Simulation summary

formula & space group & system & functional & remark & result \\
\hline
InAlSe2 & C2/c & (001) surface, 7.4 Å film & DFT (LDA) & doubtful: it includes the strain energy of another functional's geometry & surface energy per unit area 0.57 J/m2 \\
cubic Rb$_{2}$ReBr$_{6}$ & Fm$\bar{3}$m & V$_{Br}^{×}$, supercell size: 36 atoms & PBE0 & not the ground state & computed widest band gap in the vicinity of the Fermi level 2.317 eV; computed energy gap between occupied and unoccupied states 2.317 eV; total spin magnetic moment of the cell 13 μB; maximum atom-resolved spin moment 2.852 μB \\